Computed values

Compound	Symmetry	Case	Method	Remark	Result	experimental value
orthorhombic FeB	Cmcm, orthorhombic	(001) plane strained biaxially by +1.2%	PBEsol+DMFT	-	largest long-lived d-shell local moment in the paramagnetic state 1.032 μB; highest instantaneous on-site magnetic moment of the d electrons 1.953 μB; quasiparticle mass enhancement factor m*/mb 2.858	-
CsIn2NbTe4	I-42m	-	evGW0@PBEsol	-	calculated band gap 2.2 eV	-
monoclinic K2ScSbTe3S	Pm, monoclinic	+2.4% axial strain along [001] at fixed cross-section	HSE06	-	calculated Eg^dir 1.996 eV	-
rhombohedral Ba2AuSb	R-3m, rhombohedral	-	GW (G0W0@r²SCAN)	-	calculated Eg^dir 1.490 eV	-
In2Al2P3N	Pmm2	-	r²SCAN	-	lowest Γ-point phonon frequency excluding acoustic modes (imaginary reported as negative) 61.45 cm⁻¹; κl,avg (300 K) 18.89 W/m·K; average lattice thermal conductivity of the isotopically pure crystal at room temperature 18.92 W/m·K	-
monoclinic Pb2Ge2PAs3	C2, monoclinic	using the Cd2Ge2PAs3 cell parameters	PBEsol	-	density of electronic states g(E) within roughly 0.2 eV on either side of the Fermi level 0.180 states/eV per atom	-
tetragonal RuCuZn2	P4/mmm, tetragonal	-	PBEsol	-	⟨ρλ⟩ (orientational average) 11.68 10⁻¹⁶ Ω m²; basal-plane ρλ 10.03 10⁻¹⁶ Ω m²; ρ0λ along c 17.42 10⁻¹⁶ Ω m²; isotropic Poisson ratio (VRH) 0.320; polycrystalline P-wave velocity 5.348 km/s; polycrystalline transverse sound velocity 2.750 km/s	-
33R-SiC	-	(11-20) plane strained biaxially by -0.5%	HSE06	-	calculated Eg^dir 4.125 eV	unstrained SiC (cubic, F-43m): smallest direct gap 6.0 eV (300 K)
cubic Ru4AlGe3	Im-3m, cubic	-	PET-OMAD-S (machine-learned potential)	-	polycrystalline transverse sound velocity 3.011 km/s; elastic Debye temperature θD 423.4 K	-
In4BiSb3	I4mm	-	HSE06	-	density of electronic states g(E) within roughly 0.4 eV on either side of the Fermi level 0.280 states/eV per atom; ω_max(Γ) of the simulation cell 154.9 cm⁻¹; ΔH_mix relative to InBi (P4/nmm) and InSb (P4/nmm) 2.490 meV atom⁻¹	-
rhombohedral Na4BaP2	R-3m, rhombohedral	-	PBEsol	-	average electron effective mass 0.13 m0	-
monoclinic LuScSi2O7	C2, monoclinic	-	vdW-DF-C09	-	average electron effective mass 1.98 m0	-
PtCu3	Pm-3m	at 3 GPa	SCAN	-	mean atomic volume 12 Å3/atom	-
tetragonal Cu2HOCl	P4mm, tetragonal	-	GW (G0W0@HSE06)	-	calculated band gap 2.1 eV	-
triclinic Ba3SrN4Br2	P1, triclinic	using the Ba3SrN4I2 cell parameters	PBEsol	without LO-TO splitting	maximum zone-center phonon frequency (no LO-TO splitting) 1282 cm⁻¹	-
tetragonal B3N2P	I-4m2, tetragonal	at a pressure of 20 GPa	HSE06	-	calculated Eg^dir 2.592 eV	-